Calculated properties

When Be2CdS5Zn2 [R3m] (+1% (11-20) biaxial strain) is calculated with DFT-HSE06, the calculated Eg^dir is 3.101 eV, the strain energy Es is 1.772 meV atom⁻¹ and the mean in-plane stress σ∥ (positive = tensile) is 1.512 GPa. When Mn9Co2Pt [P-3m1] is calculated with DFT-HSE06, the density of states N(E) averaged over approximately EF ± 0.4 eV is 0.788 states/eV per atom. When As4GaIn4P [R3m] ((0001) in-plane biaxial strain of +4.5%, no out-of-plane cell relaxation) is calculated with DFT-r2SCAN (remark: without LO-TO splitting), the top zone-centre optical mode is 324 cm⁻¹. When HSY [P6_3/mmc] (+2% (11-20) biaxial strain) is calculated with DFT-PBEsol, the softest optical mode frequency at q = 0 (negative if unstable) is 119.8 cm⁻¹.